Computed values

Ga6SSe3Te2, isolated sheet by PET-OMAD-S (machine-learned potential) (remark: doubtful: the cell and its end members may not have kept one structure) -> mixing energy relative to isostructural Ga2TeSe and Ga2SSe sheets -8.365 meV per atom